Simulation summary

## NiCu3 (space group Pm-3m)
r²SCAN results
shear modulus: 58 GPa
elastic modulus (E): 158 GPa

## MnSi (space group Pnma)
r²SCAN results
D_calc: 5.25 g/cc
energy relative to competing phases: 109 meV per atom
cohesive energy: 4.17 eV/atom
total DOS at the Fermi energy: 0.35 per eV per atom
experiment: MnSi (cubic, P213): density 5.9 g/cm³

## Nb5ZnGa3 (space group P63/mcm)
r²SCAN results
total magnetic moment per atom: 0.00 μB/atom

## Ge3Se5F2 (space group C2221)
HSE06+D3 results
computed minimum direct energy gap: 2.71 eV
computed band-gap energy (incl. SOC): 2.53 eV
D_calc: 4.63 g/cc
energy relative to competing phases: 20 meV per atom

## Pd3Au6Sn(151) slab (space group Cmmm)
r²SCAN+rVV10 results
surface formation energy: 1.33 J/m²

## Cs2AgGe3Sb (space group P2_13)
r²SCAN results
D_calc: 5.04 g/cc
energy relative to competing phases: 80 meV per atom
cohesive energy: 2.84 eV/atom

## Al4Si3O12 (space group I-42d)
r²SCAN results
K_0: 213 GPa

## NaGa6Al2TaN10 (space group R3m)
HSE06 results
computed electronic band gap: 0.49 eV

## La3Ga3Al2HfO14 (space group P321), (10-10) surface, against: SiC
r²SCAN results
ionisation energy I at the semilocal level: 6.67 eV
electron affinity (semilocal DFT): 1.74 eV

## Sc3CoSi2 (space group Pnma)
r²SCAN results
computed electronic band gap: 0.00 eV

## Ba23SnMo8O48 (space group P1)
r²SCANh results
average volume per atom: 16.5 Å^3/atom

## Li8Mg(100) slab (space group I4/mmm)
RPBE results
nitrogen adsorption energy calculated with the RPBE functional: -0.69 eV

## PuGa3 (space group P6_3/mmc)
r²SCAN results
average volume per atom: 19.5 Å^3/atom

## Mg2Cu3Ga(12-32) slab (space group R-3m)
r²SCAN results
surface formation energy: 1.47 J/m²

## InGa3S5 (space group R32)
HSE06 results
computed electronic band gap: 1.82 eV

## YbPtZnGa (space group Pnma), (001) surface
r²SCAN results
remark: on (001), nearest to Ga and Zn
r2SCAN energy of H2 fragments coadsorbed on neighboring sites: -0.68 eV

## Y5W4Mo2O26 (space group P-1)
PBE0 results
E_g (PBE0): 2.87 eV

## Ba6ZnAl9 (space group P3m1)
r²SCAN results
shear modulus: 22 GPa
elastic modulus (E): 54 GPa

## LiSbO2 (space group C2/c)
r²SCAN results
D_calc: 4.20 g/cc
energy relative to competing phases: 37 meV per atom
cohesive energy: 4.14 eV/atom

## Cu3Sn2Ta2O12(100) slab (space group Pn-3)
r²SCAN+U results
ionization potential: 5.91 eV

## NiFe3O6 (space group P1)
r²SCAN+U results
E_form: -1.47 eV/atom

## Ge2Ru3O10(100) slab (space group Cmmm), slab: large
the study of adsorption in BEEF-vdW (on RPBE's structures) results
BEEF-vdW ensemble uncertainty in the O adsorption energy: 0.14 eV
BEEF-vdW uncertainty in the adsorption energy of OOH: 0.32 eV
BEEF-vdW ensemble uncertainty in the adsorption energy difference between O and OOH: 0.29 eV

## SiN (space group Pnnm), neutral vacancy on the silicon sublattice (V_Si)
r²SCAN results
change in total supercell magnetisation on introducing a vacancy: 0.00 μ_B

## LaAc3O3(O2)3 (space group P-1), nonmagnetic calculation
HSE06 results
computed electronic band gap: 4.97 eV

## Sr4Zr3Ti3O16(110) slab (space group C2)
r²SCAN results
surface formation energy: 1.17 J/m²

## MgNi21Pt42Ag8 (space group P3m1)
r²SCAN results
E_form: -0.13 eV/atom

## CuScTi2N4 (space group P-3m1)
r²SCAN results
total magnetic moment per atom: 0.00 μB/atom

## K24Mg3AlI32 (space group R3m)
r²SCAN+rVV10 results
total magnetic moment per atom: 0.00 μB/atom

## MgNb2O4 (space group Cc)
HSE06 results
computed electronic band gap: 2.18 eV

## Zn3BeTe4(110) slab (space group P-43m)
r²SCAN results
surface formation energy: 0.33 J/m²

## Nb3Ni8Pd (space group I4/mmm)
r²SCAN results
K_0: 227 GPa

## Sr2Sc2GeO3 (space group P4/nmm)
r²SCAN results
K_0: 76 GPa